reduced-density amorphous InGaZnO4 (ρ = 5.24 g cm⁻³), Zn atom (bonded to 4 O; 3.39 Å from the defect) at an O vacancy holding one H (charge +1; as H on metal; the missing O was bonded to 1 Ga and 2 Zn; nearest metals Ga at 1.6 Å, Zn at 2.0 Å, Zn at 2.1 Å, Zn at 3.4 Å and Ga at 3.6 Å) | HSE06 on r2SCAN geometries (remark: such values missed their lab check; a learned potential made the glass) | ⁶⁷Zn C_Q: -18.4 MHz
amorphous mixed oxide of indium, gallium and zinc in the atomic proportions 1:1:4, Zn atom (bonded to 4 O; 3.93 Å from the defect) at an O vacancy (charge 0; the missing O was bonded to 1 In, 1 Ga and 1 Zn; nearest metals Ga at 1.4 Å, Zn at 1.5 Å, In at 2.8 Å, Ga at 3.3 Å and Zn at 3.5 Å) | HSE06 on r2SCAN geometries (remark: such values missed their lab check; a learned potential made the glass) | ⁶⁷Zn C_Q: 14.8 MHz
amorphous mixed oxide of indium, gallium and zinc in the atomic proportions 1:1:2, Zn atom (bonded to 4 O at 1.91 to 2.08 Å), defect-free, melt-quenched sample 3 | r2SCAN with semicore states (remark: such values missed their lab check; a learned potential made the glass; the sign means little, as η is near 1) | ⁶⁷Zn C_Q: 18.6 MHz
amorphous mixed oxide of indium, gallium and zinc in the atomic proportions 1:3:2, Zn atom (bonded to 4 O at 1.94 to 2.07 Å), defect-free, melt-quenched sample 1 | DFT-r2SCAN (remark: such values missed their lab check; a learned potential made the glass) | ⁶⁷Zn C_Q: 22.9 MHz | asymmetry parameter of the nuclear quadrupole interaction: 0.68
amorphous In-Ga-Zn oxide (In:Ga:Zn = 1:3:6), Zn atom (bonded to 3 O and 1 H; to 4 O without the defect; 1.78 Å from the defect) at an O vacancy holding one H (charge +1; as H on metal; the missing O was bonded to 1 In, 1 Ga and 2 Zn; nearest metals Ga at 1.9 Å, Zn at 2.0 Å, Zn at 2.4 Å, In at 2.8 Å and Zn at 3.6 Å) | LAK on r2SCAN geometries (remark: such values missed their lab check; a learned potential made the glass) | ⁶⁷Zn C_Q: -24.3 MHz
non-crystalline In-Zn oxide of metal composition In:Zn = 1:3, Zn atom (bonded to 4 O at 1.89 to 2.03 Å), defect-free, melt-quenched sample 4 | HSE06 on r2SCAN geometries (remark: such values missed their lab check; a learned potential made the glass) | ⁶⁷Zn C_Q: -19.0 MHz
non-crystalline In-Zn oxide of metal composition In:Zn = 1:5, Zn atom (neighbours O at 1.92, 1.95, 1.98 and 2.04 Å; nearest metal Zn at 2.75 Å; 2.43 Å from the defect) at interstitial H (charge +1; as a hydroxyl; nearest metals Zn at 2.4 Å, Zn at 2.4 Å, Zn at 2.6 Å, Zn at 2.7 Å and Zn at 2.7 Å) | HSE06 on r2SCAN geometries (remark: such values missed their lab check; a learned potential made the glass) | ⁶⁷Zn C_Q: 18.3 MHz | asymmetry parameter of the nuclear quadrupole interaction: 0.70
amorphous mixed oxide of indium, gallium and zinc in the atomic proportions 5:1:6, Zn atom (bonded to 4 O; 3.28 Å from the defect) at interstitial H (charge -1; as H on metal; nearest metals Ga at 1.6 Å, Ga at 2.4 Å, Zn at 2.4 Å, Zn at 2.9 Å and In at 3.2 Å) | LAK on r2SCAN geometries (remark: such values missed their lab check; a learned potential made the glass; usually not the lowest form at this charge) | ⁶⁷Zn C_Q: 21.8 MHz
amorphous In-Zn oxide (In:Zn = 1:1), Zn atom (bonded to 4 O; 3.67 Å from the defect) at an O vacancy (charge +2; the missing O was bonded to 4 In; nearest metals In at 2.3 Å, In at 2.3 Å, In at 2.3 Å, In at 2.5 Å and In at 3.3 Å) | LAK on r2SCAN geometries (remark: such values missed their lab check; a learned potential made the glass; the structure isn't a minimum in HSE06; includes a lasting rearrangement of the glass; the sign means little, as η is near 1) | ⁶⁷Zn C_Q: 12.2 MHz
amorphous mixed oxide of indium, gallium and zinc in the atomic proportions 3:1:2, Zn atom (bonded to 4 O at 1.93 to 2.02 Å), defect-free, melt-quenched sample 6 | LAK on r2SCAN geometries (remark: such values missed their lab check; a learned potential made the glass) | ⁶⁷Zn C_Q: 15.4 MHz